{"formula": "trigonal VCrTlCl6", "sg": "P-31c", "xc": "HSE06 hybrid DFT", "sizes of the largest moments within atomic spheres (Cr) [μB]": 2.81, "sizes of the largest moments within atomic spheres (V) [μB]": 2.48}